## 4H-SiC (P63mc), Mg on Si's site next to interstitial H, 4H polytype, charge +1, spin 1, on the quasi-cubic site of Si, about Cs symmetry, nucleus: C with 3 Si at 1.85 to 1.86 Å and 1 Mg at 2.16 Å, 3.39 Å from the atom with the most spin
DD-PBE0 on HSE06 geometries results
¹³C Fermi contact term a: 16.0 MHz
anisotropic ¹³C HFC A_aniso (A∥ = A_iso + 2A_aniso): 15.7 MHz
net unpaired spin inside the atomic Voronoi polyhedron: 0.335 electrons